crystal & case & theory & remark & binding energy of the occupied level numbered 1 from the HOMO, degenerate sets counted once [eV] & binding energy of the occupied level numbered 2 from the HOMO, degenerate sets counted once [eV] & binding energy of the occupied level numbered 3 from the HOMO, degenerate sets counted once [eV] & binding energy of the occupied level numbered 4 from the HOMO, degenerate sets counted once [eV] & binding energy of the occupied level numbered 5 from the HOMO, degenerate sets counted once [eV] & binding energy of the occupied level numbered 6 from the HOMO, degenerate sets counted once [eV] \\
\hline
gaseous MoOS2 & name: oxodisulfidomolybdenum & G0W0@ωB97X-D3(BJ)//ωB97X-D3(BJ) & not checked against measurements & 9.3 & 10.1 & 10.3 & 10.9 & 11.9 & 12.0 \\